DFT results

Al2O3: α-Al2O3 with 1 C and 1 N added, and 1 Al and 2 O removed, structure 755c89 | PBEsol | relative energy (starting structure = 0) -1.16 eV
InP: the InP(110) surface with 2 O, 1 Si and 2 H added, structure f26835 | PBEsol | relative energy (starting structure = 0) -0.54 eV
SiC: 4H-SiC with 2 C and 1 O added, and 1 Si removed, structure 36131b | DFT (r2SCAN) | relative energy (starting structure = 0) -5.43 eV
Si: the Si(001) surface with 1 F added and 3 Si removed, structure fa6202 | DFT (r2SCAN) | relative energy (starting structure = 0) -0.05 eV
In2O3: In2O3 with 3 O removed, in charge state +2, structure 61d4c4 | PBEsol | relative energy (starting structure = 0) 0.12 eV
Ru: the Ru(0001) surface with 1 Cu, 1 O and 1 H added, structure 32ec19 | DFT (r2SCAN) | relative energy (starting structure = 0) -0.76 eV
HfO2: monoclinic HfO2 with 1 O and 2 Ta added, and 2 Hf removed, in charge state +1, structure 02d755 | DFT (r2SCAN) | relative energy (starting structure = 0) 0.03 eV
Cu: the Cu(111) surface with 2 C and 2 O added, and 1 Cu removed, structure f4531d | PBEsol | relative energy (starting structure = 0) -0.31 eV
SiO2: α-quartz with 1 B, 1 Na and 1 H added, and 1 O removed, in charge state +2, structure 9828ac | PBEsol | relative energy (starting structure = 0) -3.19 eV
Ge: the Ge(001) surface with 3 O and 1 P added, structure fdf5ee | PBEsol | relative energy (starting structure = 0) -4.64 eV
GaAs: GaAs with 1 Te added and 3 As removed, in charge state −1, structure 2cadcc | PBEsol | relative energy (starting structure = 0) 0.06 eV
MoS2: monolayer MoS2 with 1 H added and 3 Mo removed, structure 7d6e51 | PBEsol | relative energy (starting structure = 0) -1.78 eV
WSe2: monolayer WSe2 with 2 O added and 1 Se removed, structure 992b25 | DFT (r2SCAN) | relative energy (starting structure = 0) -0.31 eV
MgO: MgO with 1 C, 2 O, 1 Ti and 1 H added, and 1 Mg removed, in charge state +1, structure 2b8b43 | PBEsol | relative energy (starting structure = 0) -8.49 eV
GaN: GaN with 3 N removed, in charge state +2, structure eaae89 | DFT (r2SCAN) | relative energy (starting structure = 0) -0.26 eV
MoTe2: monolayer MoTe2 with 1 N, 1 O and 1 H added, and 1 Mo removed, structure 329bf3 | PBEsol | relative energy (starting structure = 0) -2.52 eV
InSe: monolayer InSe with 3 O and 1 Se added, structure 352945 | DFT (r2SCAN) | relative energy (starting structure = 0) -0.61 eV